Computed values

With GGA-PBE, we obtain for ZrGe<sub>2</sub>SiO<sub>8</sub> (Pmmm, orthorhombic) a harmonic mean of the directional hole effective masses of 1.929 m0.
With GGA-PBEsol, we obtain for MgZnAl<sub>4</sub>O<sub>8</sub> (F-43m, cubic) a theoretical lowest direct bandgap of 4.426 eV.